Calculated properties

Formula  Space group  Method  Bulk modulus B [GPa]
ordered Cd0.5Hg0.25Zn0.25Te0.5Se0.25S0.25  Pmm2  PBEsol  49
V2Nb2MoWP6  R3  PBEsol  209
PdIn2ClBr3  Amm2  PBEsol  15
Cd3Hg3S5Se  P3m1  PBEsol  59